DFT results

With HSE06 hybrid DFT, we obtain for interstitial hydrogen near the interface between amorphous Al2O3 and the underlying amorphous InGa3Zn2O8 (amorphous InGa3Zn2O8 layer, 0.6 Å away from interface 1, bonded to 1 oxygen when the charge is +1, and to 1 gallium and 1 zinc when it is -1) (remark: one site in one model; one charge is only metastable; the H stays a proton, with its electrons on the stack's own atoms; not converged with the cell's size; this method missed its lab check; includes rebonding) a vertical defect level above the valence band edge of amorphous InGa3Zn2O8, charge state 0 to +1 of 1.81 eV, a relaxation energy after the vertical transition from charge 0 to +1 of 3.53 eV and an offset ΔQ of the potential energy minima in the configuration coordinate diagram, +1/0 of 24.9 amu^½ Å.

With HSE06 hybrid DFT, we obtain for interstitial H near the interface of amorphous HfO2 on amorphous InGa3Zn2O8 (3.4 Å into the amorphous HfO2 from interface 2, bonded to 1 O at charge +1, bonded to 2 Hf at charge -1) (remark: one site in one model; one charge is only metastable; this method missed its lab check; includes rebonding) a vertical defect level above the valence band edge of amorphous InGa3Zn2O8, charge state 0 to +1 of 0.80 eV, a relaxation energy after the vertical transition from charge 0 to +1 of 4.47 eV and an offset ΔQ of the potential energy minima in the configuration coordinate diagram, +1/0 of 4.8 amu^½ Å.